First-principles data

Compound, Symmetry, Theory, Heat of formation [eV atom⁻¹]
Hf2MgC, P63/mmc, revTPSS, -0.56
HfScNO2, I212121, PBEsol, -2.85